[DD-r2SCANH with spin-orbit coupling] Cs3AcF6 in P21/c: DD-r2SCANH minimum direct gap minus fundamental gap = 0.00 eV
[DD-r2SCANH with spin-orbit coupling] dolomite-type barium titanium borate: DD-r2SCANH minimum direct gap minus fundamental gap = 0.02 eV
[DD-r2SCANH with spin-orbit coupling] Ca2GeO4 in I41/acd: DD-r2SCANH minimum direct gap minus fundamental gap = 0.22 eV
[DD-r2SCANH with spin-orbit coupling] RbTaWO6 in Imma: DD-r2SCANH minimum direct gap minus fundamental gap = 0.16 eV